Computed values

Cl_O in amorphous In-Ga-Zn-O (In:Ga:Zn = 3:2:1), O site, pre-defect bonds 1.88/1.89 Å to Ga and 2.25/2.29 Å to In, EF = EC, vs. ½Cl2 and ½O2 by DD-PBE0 (remark: a learned potential made the glass; not checked against measurements; one site in one model; includes a lasting rearrangement of the glass) -> charged-state formation energy (q = +1) 2.51 eV
surface step SiH2I2* → SiH2I* + I* on the Ni termination of δ-Ni2Si(100) (cell axes b < a < c) covered beforehand with 2.9 CH2CHCH2 per nm², lateral cell area: 1.05 nm² by rev-vdW-DF2 (remark: this method missed its lab check on clean surfaces' barriers; the barrier may be too high, as the path starts above the reactants' lowest state; the saddle has no imaginary mode on a rigid slab; the layer rearranges into a higher form than its reference, and a lower one may exist; the barrier may be too low, as DFT didn't follow the whole path) -> transition-state energy referenced to the vapour-phase reactant -0.52 eV, transition-state energy relative to that on the clean surface, both referenced to the gas phase 1.82 eV
monoclinic HfO2 (P21/c, #14), Nb_Hf–N_i, lowest-energy configuration for each charge state by HSE06 hybrid DFT (remark: not checked against measurements) -> change in defect formation energy at -1.5% volumetric strain under hydrostatic deformation, charge state 0 77 meV, change in defect formation energy at +1.5% volumetric strain under hydrostatic deformation, charge state 0 -55 meV, change in defect formation energy at -2% biaxial strain in the (001) plane for charge state 0 -145 meV, change in defect formation energy at +2% biaxial strain in the (001) plane for charge state 0 154 meV, change in defect formation energy at -1% strain under uniaxial stress along [100], charge state 0 17 meV, change in defect formation energy at +1% strain under uniaxial stress along [100], charge state 0 -10 meV
Ti2AlN (P63/mmc, #194), Pt_i by PBEsol on r²SCAN geometries (remark: not checked against measurements) -> solution energy of Pt relative to bulk Pt 0.36 eV
uncovered (111) face of rhodium, Ti atom (in Cl2Ti; bonded to 2 Cl, and to 4 Rh of the surface) of the adsorbed product of the step TiCl3* → TiCl2* + Cl* (earlier: TiCl4 dissociates at its bond to Cl), coverage 1.01 × 10¹⁴ cm⁻² by r²SCAN on r²SCAN+rVV10 geometries (remark: the product may have lower forms) -> Bader charge on Ti in the ground state 1.55 e, Bader charge on Ti in the core-hole state, including the charge of the hole 1.22 e, Bader electron gain ΔN of the adsorbate in response to core ionization (overestimates the transferred charge) 1.24
a-InGaZnO4 with 6.9 surface OH sites per nm², band of the Si-H stretch of SiH2 bonded to two O (the lower in wavenumber of 2 such; one mode per cell) at the reacting site after the step O-H* + O-SiH3* → (O)2SiH2* + H2 (earlier: SiH3(NiPr2) binds at O-H and loses NiPr2 as HNiPr2), A_cell = 1.2 nm² by DFT (PBEsol) (remark: not checked against measurements; one small patch, and a learned potential made the glass; the product may have lower forms; rough, from few k-points) -> total in-plane IR intensity per cell (both components added) 360 km/mol
SiH3(NMe2) adsorbed on amorphous Ta2O5 with 4.7 OH per nm², molecular adsorbate, areal density 0.79 nm⁻² by RPBE-D3//r²SCAN+rVV10 (remark: not checked against measurements; one small patch, and a learned potential made the glass; the surface is metastable, as it has a lower form) -> electronic adsorption energy ΔE_ads, exothermic negative -1.16 eV
amorphous 2:1:2 indium-gallium-zinc oxide, In atom (bonded to 6 O; 3.95 Å from the defect) at an O vacancy holding one H (charge +1; as H on metal; the missing O was bonded to 1 In and 3 Zn; nearest metals Zn at 1.9 Å, Zn at 2.3 Å, Zn at 2.5 Å, In at 2.8 Å and Zn at 3.8 Å) by r2SCAN meta-GGA (remark: such values missed their lab check, which had only other elements; a learned potential made the glass) -> QCC C_Q for In-115 128 MHz, electric-field-gradient (EFG) asymmetry η 0.78
amorphous Ga-Zn-O with Ga:Zn = 2:1, O atom (bonded to 1 Ga and 2 Zn; 1.66 Å from the defect) at interstitial H (charge +1; as a hydroxyl; nearest metals Ga at 2.4 Å, Zn at 2.5 Å, Ga at 2.5 Å, Ga at 2.6 Å and Zn at 3.3 Å) by LAK on r²SCAN geometries (remark: such values missed their lab check; a learned potential made the glass; the sign means little, as η is near 1) -> ¹⁷O quadrupole coupling constant (C_Q) -3.46 MHz
surface reaction CH3C(CH)N_ads → CH2C(CH)N_ads + H_ads on CoSi2(110), Co/Si termination by rev-vdW-DF2 (remark: not checked against measurements) -> ΔE_rxn (species adsorbed separately) 0.02 eV
parallel bilayer of WSi2N4 in AbBcBbA AbBcBbA stacking, +2% in-plane biaxial strain, sites labeled bottom to top, uppercase for anions and lowercase for cations by DFT-LDA (remark: not checked against measurements) -> energy relative to AbBcBbA BcCaCcB stacking 49.38 meV per unit cell, interlayer gap Δz between the interfacial atomic planes 3.663 Å
Pbcn-phase HfO2 with Tm substituting 6.25% of the cations, compensated by O vacancies at 1.56% of O sites, fully relaxed, single Hf30Tm2O63 SQS by DFT (PBEsol) (remark: not checked against measurements) -> shortest pseudocubic lattice parameter 4.943 Å, intermediate edge length of the pseudocubic cell 5.206 Å, longest edge of the pseudocubic cell 5.680 Å
the reaction Ir(MeCp)(cod)* → Ir(cod)* + (MeCp)* on Ir(211), cod: 1,5-cyclooctadiene by optB88-vdW//rev-vdW-DF2 (remark: the same calculation in rev-vdW-DF2 missed its lab check; an adsorbate's ring lies on the surface, and has nearly left its metal) -> activation barrier relative to the adsorbed reactant 0.37 eV
amorphous Ga-Zn-O with Ga:Zn = 5:1, Ga atom (bonded to 4 O at 1.79 to 1.88 Å) (the lower in coupling of 2 such), pristine, quenched model 8 by r²SCAN with semicore states (remark: such values missed their lab check; a learned potential made the glass) -> gallium-71 quadrupolar coupling C_Q -19.8 MHz
pristine Mo(100) after an uptake of 7.6 Cl atoms nm⁻², recoil ejection of Cl from the surface, outermost Cl atom with 2 Cl-Mo bonds to the surface, 4.761 eV recoil along the outward surface normal, 0.79 nm² cell, 0 K, single trajectory by r²SCAN molecular dynamics -> chlorine height increase Δh at 10.32 fs 0.51 Å, chlorine height increase Δh at 22.79 fs 1.04 Å, chlorine height increase Δh at 37.9 fs 1.57 Å, chlorine height increase Δh at 53.11 fs 2.01 Å, chlorine height increase Δh at 74.75 fs 2.55 Å
fluorinated (111) surface of cubic bixbyite In2O3 with 3.4 bridging F atoms per nm², surface In atom (bonded to 5 O, and to O of the adsorbate; 1.5 Å below the adsorbate-free surface's top heavy atom) beside reacted acetylacetone (enol) (split into C5H7O2 (on In) and H (on O)), coverage 0.56 × 10¹⁴ cm⁻² by PBEsol ΔSCF on r²SCAN+rVV10 geometries (remark: its lab check passed, but had no case like this; other products may be lower) -> In 3d5/2 CLS relative to the substrate component 0.56 eV
near-interface C dangling bond (C_3 back-bonds) at SiO2/diamond(111), 0.9 Å into the diamond from interface 1, Fermi level at the VBM of diamond, against H2 molecules by HISS (remark: one site in one model; not checked against measurements) -> ΔEf (q = +1) from the H-terminated site 2.21 eV, ΔEf (q = 0) from the H-terminated site 2.29 eV, ΔEf (q = -1) from the H-terminated site 6.02 eV
amorphous Ga-Zn-O with Ga:Zn = 1:2, O atom (bonded to 1 Ga and 3 Zn; 2.83 Å from the defect) at interstitial H (charge -1; as H on metal; nearest metals Zn at 1.6 Å, Zn at 1.6 Å, Ga at 3.0 Å, Zn at 3.5 Å and Zn at 3.6 Å) by r2SCAN meta-GGA (remark: such values missed their lab check; a learned potential made the glass; usually not the lowest form at this charge; includes a lasting rearrangement of the glass) -> ¹⁷O quadrupole coupling constant (C_Q) 3.03 MHz, electric-field-gradient (EFG) asymmetry η 0.78
PdSi (Pnma, #62), substrate-free layer, 0.69 nm thick, parallel to the (010) plane, 4-layer slab at 300 K, current in the [100] direction by r2SCAN meta-GGA (remark: not checked against measurements) -> conductance per unit width in the ballistic limit 5.10 G₀/nm, ballistic Landauer conductance per cross-sectional area G/A 0.573 ×10¹⁵ S/m², area-normalized ballistic conductance relative to bulk 0.947, conductivity relative to bulk at the same constant relaxation time 0.684
the reaction Co(CO)3(NO)* → Co(CO)3* + NO* on Al/Co-terminated CoAl(110) precovered with 4.4 CH3 per nm², 0.91 nm² cell by rev-vdW-DF2 (remark: this method missed its lab check on clean surfaces' barriers; the layer rearranges into a higher form than its reference, and a lower one may exist; the barrier may be too high, as the path starts above the reactants' lowest state; the saddle has no imaginary mode on a rigid slab) -> activation barrier relative to the adsorbed reactant 0.69 eV
dehydrated amorphous SiO2 with strained, exposed Si sites and 1.4 free OH/nm², C atom (in C3H9Si; bonded to 3 H and Si; one of 3 alike) of the adsorbed product of the step O-H* + SiMe3(NMe2) → O-SiMe3* + HNMe2, coverage 0.69 × 10¹⁴ cm⁻² by HSE06 ΔSCF on r²SCAN+rVV10 geometries (remark: not checked against measurements; one small patch, and a learned potential made the glass; the surface is metastable, as it has a lower form; the product may have lower forms) -> C 1s binding energy shift vs. C bound to 3 H and Si in gas-phase DMATMS -0.05 eV
oxidation by aqueous H2O2 plus HCl of the Si-Si back bond of SiH(OH)-Si on an edge of an H-capped Si10 cluster ((100) model), 3 extra explicit H2O, preassociated etchant at 1 mol/L, multistep oxidation by ωB97M-V/SMD//B3LYP-D4 (remark: this method missed its lab check) -> electronic energy change on forming the reactant complex from the isolated reactants -45.5 kJ/mol, electronic energy ΔE of transition state 1 (hydrogen transfer and Si–O bond formation) referenced to the free reactants -9.1 kJ/mol, electronic energy change on forming the intermediate adduct from the isolated reactants -11.0 kJ/mol, electronic energy of the second transition state relative to the separated reactants (Si-O forms, Si-Si breaks, O-O breaks and 2 H transfers) 47.9 kJ/mol, ΔEel(separated reactants → product complex) -556.1 kJ/mol
reaction Ru(dmpd)2* → Ru(CH3C(CH)CHC(CH2)CH3)(dmpd)* + H* on Ru(0001) precovered with 7.5 CO per nm², 1.59 nm² cell, dmpd: 2,4-dimethylpentadienyl by rev-vdW-DF2 -> d(C–H) at the transition state for the bond being cleaved 1.63 Å, TS imaginary mode frequency with a frozen slab (absolute value) 978 cm-1, net atomic Bader charges summed over the adsorbate in the transition state 0.39 e, ZPE correction to Ea,fwd -0.15 eV
rock-salt MgO, B_Mg–Na_Mg, charge +1, spin 1/2, about C1 symmetry, nucleus: Mg with 6 O at 2.02 to 2.15 Å, 2.02 Å from the atom with the most spin by PBEsol on HSE06 geometries (remark: the sign means little, as η is near 1) -> magnesium-25 quadrupole coupling constant eQV_zz/h -4.59 MHz